Relaxed structures from a DFT study of S on Ge's site at the 30° Shockley partial in Ge (Fd-3m)

They can include metastable forms and reference structures, such as a clean host or a free molecule. Learned potentials proposed many of the starting structures, and made any amorphous part.

The defect in the dipole's cell (Ge575S, charge +2), relaxed in r2SCAN:
576
Lattice="21.4749 -19.7064 0.976 20.3655 19.7064 -0.8394 0 0 16.0607" pbc="T T T"
Ge 12.512 9.423 -0.34
Ge 28.769 10.255 -0.279
Ge 17.224 6.147 -0.164
Ge 26.491 6.962 -0.189
Ge 19.526 9.417 -0.151
Ge 26.471 9.411 -0.198
Ge 14.852 10.234 -0.217
Ge 14.88 12.706 -0.193
Ge 21.941 2.861 -0.054
Ge 17.278 3.689 -0.095
Ge 24.245 3.686 -0.081
Ge 24.186 6.139 -0.136
Ge 19.546 6.959 -0.135
Ge 21.846 10.232 -0.147
Ge 21.856 12.69 -0.116
Ge 17.219 13.52 -0.135
Ge 24.17 13.511 -0.144
Ge 17.283 15.987 -0.052
Ge 24.208 15.967 -0.076
Ge 19.625 16.805 -0.025
Ge 19.743 -0.413 0.086
Ge 15.198 0.407 0.072
Ge 22.041 0.406 0.063
Ge 12.934 -0.427 0.153
Ge 12.969 -2.898 0.286
Ge 26.884 -2.868 0.266
Ge 29.326 -6.946 0.423
Ge 10.747 -6.302 0.46
Ge 31.664 -6.09 0.524
Ge 10.741 -3.895 0.459
Ge 31.658 -3.589 0.456
Ge 8.411 -7.021 0.585
Ge 6.143 -2.897 0.701
Ge 34.038 -2.824 0.851
Ge 6.205 -0.412 0.877
Ge 3.949 0.427 0.976
Ge 41.308 -0.43 1.11
Ge 39.02 0.406 1.19
Ge 4.232 2.885 1.203
Ge 6.602 3.687 1.282
Ge 34.244 -0.358 1.395
Ge 6.647 6.154 1.368
Ge 34.595 6.255 1.528
Ge 34.52 3.818 1.598
Ge 8.996 6.94 1.578
Ge 11.345 10.268 1.638
Ge 32.228 2.973 1.708
Ge 13.711 6.138 1.745
Ge 29.949 7.017 1.677
Ge 29.941 9.455 1.697
Ge 9.6 -0.655 1.792
Ge 11.433 2.811 1.752
Ge 13.753 3.672 1.831
Ge 27.661 6.155 1.807
Ge 16.039 6.959 1.827
Ge 16.029 9.424 1.805
Ge 18.357 10.239 1.85
Ge 25.314 10.226 1.819
Ge 25.315 12.675 1.844
Ge 18.457 2.865 1.938
Ge 25.413 2.864 1.928
Ge 20.77 3.682 1.942
Ge 27.705 3.702 1.865
Ge 20.712 6.138 1.882
Ge 23.025 6.955 1.872
Ge 23.003 9.408 1.858
Ge 18.375 12.703 1.881
Ge 20.704 13.515 1.9
Ge 30.069 -0.408 2.019
Ge 25.548 0.409 2.018
Ge 20.756 15.973 1.977
Ge 23.078 16.804 1.955
Ge 16.285 -0.415 2.134
Ge 23.248 -0.417 2.06
Ge 11.748 0.384 2.133
Ge 18.584 0.411 2.091
Ge 18.74 -16.834 2.216
Ge 21.075 -15.977 2.154
Ge 21.065 -3.685 2.209
Ge 16.42 -2.871 2.225
Ge 23.378 -2.87 2.213
Ge 21.14 -13.521 2.252
Ge 16.539 -12.662 2.324
Ge 23.47 -12.705 2.263
Ge 16.529 -10.213 2.336
Ge 23.479 -10.244 2.296
Ge 18.842 -9.408 2.295
Ge 25.81 -9.433 2.343
Ge 18.813 -6.954 2.28
Ge 25.794 -6.969 2.322
Ge 14.172 -6.159 2.348
Ge 21.127 -6.141 2.268
Ge 14.128 -3.705 2.292
Ge 28.077 -3.686 2.317
Ge 28.124 -6.151 2.403
Ge 9.582 -3.011 2.433
Ge 30.399 -2.831 2.397
Ge 32.208 0.633 2.396
Ge 30.49 -10.28 2.508
Ge 11.893 -9.455 2.46
Ge 11.883 -7.016 2.481
Ge 32.838 -6.951 2.568
Ge 7.256 -6.218 2.612
Ge 7.278 -3.78 2.655
Ge 35.183 -6.155 2.77
Ge 7.578 0.373 2.801
Ge 35.237 -3.679 2.861
Ge 37.612 -2.906 2.946
Ge 2.835 -0.429 2.976
Ge 0.551 0.414 3.041
Ge 37.904 -0.453 3.186
Ge 35.653 0.389 3.295
Ge 7.799 2.822 3.271
Ge 35.735 2.865 3.473
Ge 10.174 6.08 3.623
Ge 33.423 7.009 3.584
Ge 10.171 3.584 3.685
Ge 31.102 3.891 3.706
Ge 31.086 6.295 3.693
Ge 12.509 6.938 3.724
Ge 12.513 9.423 3.676
Ge 28.787 10.237 3.737
Ge 26.503 6.968 3.825
Ge 26.478 9.418 3.816
Ge 14.848 10.245 3.795
Ge 14.87 12.721 3.821
Ge 14.948 2.856 3.884
Ge 28.869 2.883 3.863
Ge 17.272 3.681 3.924
Ge 24.252 3.684 3.934
Ge 17.217 6.141 3.852
Ge 24.198 6.139 3.877
Ge 19.54 6.957 3.879
Ge 19.525 9.417 3.861
Ge 21.846 10.233 3.868
Ge 21.862 12.691 3.896
Ge 17.214 13.513 3.895
Ge 24.18 13.511 3.869
Ge 24.228 15.97 3.933
Ge 28.896 0.413 4.002
Ge 21.949 2.863 3.961
Ge 17.273 15.972 3.981
Ge 19.609 16.803 3.999
Ge 19.792 -0.41 4.088
Ge 26.63 -0.418 4.08
Ge 15.073 0.404 4.121
Ge 22.091 0.41 4.065
Ge 22.205 -16.82 4.165
Ge 17.649 -15.96 4.248
Ge 24.55 -15.986 4.187
Ge 17.593 -3.689 4.233
Ge 24.555 -3.696 4.244
Ge 19.895 -2.865 4.205
Ge 12.765 -0.453 4.231
Ge 17.681 -13.506 4.307
Ge 24.619 -13.526 4.275
Ge 19.996 -12.691 4.271
Ge 26.96 -12.716 4.34
Ge 19.997 -10.233 4.299
Ge 22.317 -9.421 4.301
Ge 15.346 -6.962 4.343
Ge 22.291 -6.963 4.286
Ge 24.614 -6.153 4.313
Ge 17.652 -6.142 4.289
Ge 12.97 -2.9 4.309
Ge 26.871 -2.866 4.285
Ge 13.073 -10.26 4.43
Ge 26.983 -10.246 4.365
Ge 15.369 -9.412 4.356
Ge 29.329 -6.952 4.437
Ge 29.323 -9.435 4.487
Ge 10.7 -6.173 4.486
Ge 31.669 -6.1 4.536
Ge 10.684 -3.71 4.492
Ge 31.68 -3.606 4.471
Ge 8.407 -7.022 4.602
Ge 6.186 -2.928 4.707
Ge 6.402 -0.461 4.822
Ge 34.069 -2.861 4.874
Ge 4.1 0.405 4.939
Ge 32.302 0.635 4.951
Ge 41.235 -0.433 5.173
Ge 4.248 2.875 5.201
Ge 34.44 -0.429 5.266
Ge 38.95 0.41 5.253
Ge 6.611 3.678 5.273
Ge 6.655 6.147 5.371
Ge 34.574 3.786 5.492
Ge 32.287 2.988 5.612
Ge 34.6 6.22 5.559
Ge 9.001 6.937 5.588
Ge 29.95 7.017 5.746
Ge 29.944 9.454 5.739
Ge 11.343 10.267 5.654
Ge 11.4 2.792 5.783
Ge 13.699 6.124 5.764
Ge 27.659 6.155 5.829
Ge 16.03 6.953 5.841
Ge 16.024 9.42 5.814
Ge 25.314 10.222 5.836
Ge 30.253 -0.376 5.93
Ge 25.414 2.865 5.95
Ge 13.734 3.653 5.852
Ge 27.708 3.703 5.871
Ge 20.715 6.141 5.895
Ge 23.029 6.954 5.884
Ge 23.003 9.407 5.872
Ge 18.358 10.228 5.866
Ge 18.382 12.688 5.894
Ge 25.31 12.671 5.866
Ge 20.708 13.511 5.912
Ge 18.464 2.866 5.951
Ge 20.776 3.685 5.957
Ge 20.766 15.97 5.983
Ge 23.09 16.804 5.961
Ge 16.323 -0.417 6.099
Ge 23.22 -0.417 6.109
Ge 18.613 0.412 6.073
Ge 25.51 0.41 6.084
Ge 18.766 -16.823 6.228
Ge 21.085 -15.981 6.197
Ge 21.063 -3.687 6.226
Ge 16.425 -2.873 6.232
Ge 23.374 -2.871 6.231
Ge 21.139 -13.522 6.27
Ge 16.535 -12.671 6.325
Ge 23.464 -12.699 6.283
Ge 23.482 -10.238 6.312
Ge 18.841 -9.41 6.312
Ge 18.812 -6.956 6.3
Ge 25.803 -6.96 6.336
Ge 21.124 -6.142 6.287
Ge 14.134 -3.709 6.313
Ge 28.096 -3.666 6.328
Ge 11.573 0.357 6.256
Ge 16.531 -10.222 6.351
Ge 11.898 -9.468 6.447
Ge 25.813 -9.425 6.361
Ge 11.89 -7.028 6.442
Ge 14.179 -6.163 6.356
Ge 28.135 -6.137 6.413
Ge 30.43 -2.81 6.396
Ge 30.491 -10.284 6.523
Ge 32.834 -6.953 6.588
Ge 7.249 -6.226 6.634
Ge 9.549 -3.004 6.583
Ge 7.254 -3.79 6.704
Ge 35.179 -6.164 6.803
Ge 35.225 -3.695 6.898
Ge 2.904 -0.429 6.933
Ge 7.392 0.409 6.925
Ge 37.585 -2.895 6.969
Ge 0.62 0.414 7.007
Ge 37.746 -0.428 7.24
Ge 9.53 -0.651 7.256
Ge 7.757 2.843 7.303
Ge 35.448 0.443 7.36
Ge 35.668 2.907 7.483
Ge 10.164 6.083 7.642
Ge 33.431 7.014 7.589
Ge 10.149 3.59 7.707
Ge 31.151 3.705 7.701
Ge 31.14 6.165 7.702
Ge 12.503 6.936 7.74
Ge 12.512 9.419 7.69
Ge 26.496 6.959 7.844
Ge 26.475 9.409 7.833
Ge 14.851 10.232 7.812
Ge 28.774 10.25 7.753
Ge 14.88 12.701 7.833
Ge 14.963 2.855 7.895
Ge 28.866 2.889 7.877
Ge 17.277 3.689 7.935
Ge 17.223 6.147 7.865
Ge 24.19 6.138 7.895
Ge 19.545 6.959 7.896
Ge 19.526 9.417 7.88
Ge 21.846 10.231 7.884
Ge 21.855 12.689 7.914
Ge 17.221 13.508 7.901
Ge 24.17 13.51 7.887
Ge 29.065 0.442 7.952
Ge 21.948 2.862 7.979
Ge 24.255 3.686 7.954
Ge 17.287 15.968 7.976
Ge 24.207 15.966 7.954
Ge 19.625 16.801 8.005
Ge 19.743 -0.412 8.117
Ge 26.758 -0.415 8.061
Ge 15.198 0.407 8.102
Ge 22.042 0.407 8.094
Ge 22.242 -16.821 8.178
Ge 17.619 -15.978 8.245
Ge 24.576 -15.989 8.198
Ge 17.585 -3.687 8.25
Ge 19.888 -2.867 8.222
Ge 12.933 -0.428 8.183
Ge 17.67 -13.519 8.314
Ge 24.628 -13.528 8.282
Ge 19.986 -12.695 8.284
Ge 26.968 -12.723 8.35
Ge 19.997 -10.237 8.313
Ge 22.317 -9.42 8.316
Ge 22.297 -6.961 8.3
Ge 17.641 -6.143 8.306
Ge 24.62 -6.147 8.327
Ge 24.562 -3.688 8.257
Ge 12.969 -2.899 8.317
Ge 26.885 -2.866 8.295
Ge 26.986 -10.252 8.378
Ge 15.363 -9.421 8.369
Ge 15.335 -6.97 8.361
Ge 13.055 -10.245 8.452
Ge 29.323 -9.436 8.5
Ge 29.324 -6.952 8.453
Ge 10.751 -6.311 8.493
Ge 10.743 -3.901 8.49
Ge 31.662 -3.602 8.491
Ge 8.413 -7.026 8.616
Ge 31.659 -6.097 8.553
Ge 6.143 -2.898 8.732
Ge 34.034 -2.842 8.9
Ge 6.205 -0.413 8.907
Ge 3.949 0.425 9.005
Ge 41.301 -0.434 9.137
Ge 39.019 0.411 9.196
Ge 4.228 2.883 9.235
Ge 6.599 3.686 9.314
Ge 34.253 -0.394 9.371
Ge 6.646 6.153 9.398
Ge 34.557 3.769 9.542
Ge 34.593 6.206 9.574
Ge 8.995 6.938 9.609
Ge 29.96 7.008 9.709
Ge 29.947 9.447 9.731
Ge 11.344 10.263 9.668
Ge 9.601 -0.657 9.823
Ge 11.431 2.81 9.782
Ge 32.259 2.992 9.754
Ge 13.71 6.136 9.775
Ge 27.669 6.152 9.84
Ge 16.029 9.421 9.833
Ge 25.315 10.225 9.849
Ge 13.752 3.671 9.861
Ge 27.726 3.7 9.903
Ge 20.713 6.137 9.913
Ge 16.039 6.957 9.856
Ge 23.026 6.954 9.902
Ge 23.003 9.408 9.888
Ge 18.357 10.236 9.885
Ge 18.376 12.699 9.915
Ge 25.315 12.674 9.874
Ge 20.704 13.513 9.931
Ge 30.082 -0.402 10.047
Ge 25.549 0.409 10.048
Ge 18.458 2.865 9.967
Ge 25.428 2.864 9.965
Ge 20.772 3.682 9.972
Ge 20.757 15.971 10.005
Ge 23.078 16.803 9.986
Ge 23.248 -0.416 10.09
Ge 18.584 0.411 10.122
Ge 18.777 -16.824 10.21
Ge 21.094 -15.983 10.198
Ge 21.066 -3.686 10.239
Ge 23.378 -2.87 10.242
Ge 16.285 -0.416 10.164
Ge 11.747 0.383 10.163
Ge 21.144 -13.525 10.275
Ge 16.529 -12.678 10.333
Ge 23.469 -12.705 10.293
Ge 23.481 -10.244 10.325
Ge 18.84 -9.412 10.322
Ge 18.813 -6.958 10.31
Ge 21.126 -6.142 10.298
Ge 14.128 -3.707 10.322
Ge 28.076 -3.685 10.347
Ge 16.42 -2.872 10.255
Ge 16.529 -10.228 10.363
Ge 25.81 -9.433 10.373
Ge 25.794 -6.969 10.352
Ge 14.173 -6.161 10.377
Ge 28.123 -6.15 10.432
Ge 30.397 -2.828 10.42
Ge 32.232 0.634 10.382
Ge 30.489 -10.283 10.539
Ge 11.901 -9.471 10.496
Ge 11.887 -7.028 10.516
Ge 9.582 -3.014 10.463
Ge 32.839 -6.957 10.596
Ge 7.256 -6.22 10.642
Ge 7.278 -3.782 10.685
Ge 35.188 -6.175 10.806
Ge 7.579 0.372 10.831
Ge 35.238 -3.707 10.884
Ge 37.61 -2.915 10.966
Ge 2.837 -0.43 11.006
Ge 0.552 0.413 11.063
Ge 37.899 -0.46 11.188
Ge 35.647 0.377 11.286
Ge 7.8 2.821 11.301
Ge 35.734 2.855 11.479
Ge 33.435 6.99 11.607
Ge 10.171 3.583 11.716
Ge 31.132 3.883 11.741
Ge 10.174 6.08 11.653
Ge 31.095 6.288 11.732
Ge 12.513 9.422 11.707
Ge 12.509 6.937 11.755
Ge 26.478 9.417 11.847
Ge 14.851 10.236 11.828
Ge 28.788 10.236 11.766
Ge 14.948 2.856 11.913
Ge 28.891 2.883 11.912
Ge 17.217 6.141 11.883
Ge 24.199 6.138 11.907
Ge 19.54 6.956 11.911
Ge 26.504 6.967 11.854
Ge 19.525 9.415 11.893
Ge 21.846 10.233 11.898
Ge 14.874 12.709 11.853
Ge 21.862 12.691 11.926
Ge 17.213 13.516 11.929
Ge 24.181 13.511 11.899
Ge 28.898 0.412 12.028
Ge 21.949 2.863 11.99
Ge 17.271 3.681 11.953
Ge 24.253 3.684 11.963
Ge 17.27 15.981 12.006
Ge 24.228 15.97 11.963
Ge 19.61 16.801 12.028
Ge 19.792 -0.41 12.118
Ge 26.631 -0.417 12.109
Ge 22.091 0.409 12.095
Ge 22.212 -16.822 12.201
Ge 17.648 -15.966 12.232
Ge 24.555 -15.986 12.23
Ge 19.895 -2.865 12.235
Ge 15.073 0.404 12.152
Ge 17.681 -13.511 12.316
Ge 24.62 -13.526 12.304
Ge 19.996 -12.693 12.291
Ge 19.996 -10.234 12.325
Ge 22.316 -9.422 12.329
Ge 22.291 -6.964 12.315
Ge 24.613 -6.153 12.343
Ge 17.651 -6.144 12.318
Ge 17.593 -3.69 12.263
Ge 24.554 -3.696 12.274
Ge 12.971 -2.901 12.339
Ge 26.869 -2.865 12.313
Ge 12.765 -0.453 12.262
Ge 26.961 -12.716 12.371
Ge 26.983 -10.246 12.395
Ge 15.369 -9.413 12.378
Ge 15.345 -6.963 12.372
Ge 13.079 -10.274 12.476
Ge 29.323 -9.436 12.517
Ge 29.328 -6.953 12.467
Ge 10.7 -6.174 12.515
Ge 10.684 -3.71 12.521
Ge 31.672 -3.611 12.495
Ge 8.408 -7.022 12.632
Ge 31.669 -6.106 12.563
Ge 6.187 -2.928 12.737
Ge 34.067 -2.891 12.895
Ge 6.403 -0.461 12.853
Ge 32.292 0.61 12.947
Ge 4.101 0.405 12.969
Ge 41.246 -0.435 13.199
Ge 4.254 2.874 13.236
Ge 34.434 -0.441 13.251
Ge 38.956 0.397 13.251
Ge 6.616 3.678 13.307
Ge 6.656 6.148 13.402
Ge 34.578 3.777 13.495
Ge 34.614 6.227 13.614
Ge 9.001 6.937 13.619
Ge 32.292 2.945 13.675
Ge 11.343 10.266 13.684
Ge 11.402 2.793 13.813
Ge 13.7 6.125 13.795
Ge 29.947 7.02 13.771
Ge 16.026 9.417 13.848
Ge 29.942 9.457 13.771
Ge 13.736 3.653 13.882
Ge 27.703 3.703 13.9
Ge 20.714 6.139 13.924
Ge 27.657 6.156 13.86
Ge 16.032 6.951 13.873
Ge 23.027 6.954 13.913
Ge 23.002 9.407 13.901
Ge 18.358 10.229 13.897
Ge 25.312 10.223 13.865
Ge 18.383 12.69 13.925
Ge 25.309 12.672 13.896
Ge 20.709 13.512 13.943
Ge 30.247 -0.384 13.955
Ge 18.462 2.866 13.98
Ge 25.411 2.865 13.981
Ge 20.773 3.683 13.985
Ge 20.766 15.971 14.013
Ge 23.091 16.804 13.992
Ge 16.323 -0.417 14.129
Ge 23.22 -0.418 14.139
Ge 18.613 0.412 14.103
Ge 25.51 0.41 14.113
Ge 18.748 -16.84 14.211
Ge 21.081 -15.975 14.237
Ge 21.137 -13.518 14.292
Ge 16.543 -12.659 14.331
Ge 23.467 -12.699 14.312
Ge 23.48 -10.237 14.342
Ge 18.842 -9.409 14.338
Ge 18.811 -6.955 14.33
Ge 21.124 -6.143 14.316
Ge 14.134 -3.709 14.343
Ge 21.062 -3.687 14.257
Ge 16.425 -2.873 14.262
Ge 23.373 -2.871 14.261
Ge 11.573 0.357 14.286
Ge 16.528 -10.21 14.377
Ge 25.812 -9.426 14.391
Ge 25.801 -6.961 14.366
Ge 14.178 -6.162 14.385
Ge 28.134 -6.138 14.443
Ge 28.09 -3.668 14.357
Ge 30.424 -2.815 14.422
Ge 11.894 -9.46 14.474
Ge 11.887 -7.023 14.473
Ge 30.49 -10.283 14.553
Ge 32.831 -6.953 14.618
Ge 9.549 -3.001 14.612
Ge 7.248 -6.225 14.663
Ge 7.255 -3.788 14.733
Ge 35.179 -6.176 14.833
Ge 35.222 -3.702 14.921
Ge 37.57 -2.883 14.995
Ge 2.906 -0.428 14.964
Ge 0.621 0.415 15.037
Ge 7.392 0.411 14.956
Ge 9.53 -0.648 15.286
Ge 37.779 -0.393 15.268
Ge 7.763 2.845 15.335
Ge 35.432 0.348 15.388
S 35.679 2.943 15.511
Ge 33.414 7.032 15.613
Ge 10.153 3.591 15.737
Ge 31.134 3.711 15.727
Ge 10.165 6.085 15.673
Ge 31.129 6.172 15.733
Ge 12.504 6.938 15.771
Ge 14.963 2.856 15.925
Ge 28.852 2.884 15.907
Ge 29.065 0.439 15.98
Ge 26.756 -0.416 16.091
Ge 22.239 -16.821 16.209
Ge 24.577 -15.987 16.23
Ge 17.681 -15.938 16.263
Ge 17.65 -13.474 16.343
Ge 24.628 -13.526 16.313
Ge 19.997 -12.7 16.313
Ge 19.991 -10.235 16.343
Ge 22.316 -9.423 16.346
Ge 22.294 -6.963 16.33
Ge 17.64 -6.142 16.336
Ge 17.584 -3.686 16.28
Ge 24.56 -3.689 16.288
Ge 19.887 -2.867 16.252
Ge 26.969 -12.722 16.38
Ge 26.986 -10.249 16.408
Ge 15.362 -9.417 16.398
Ge 15.334 -6.966 16.391
Ge 24.619 -6.15 16.357
Ge 13.051 -10.226 16.48
Ge 29.325 -9.432 16.531
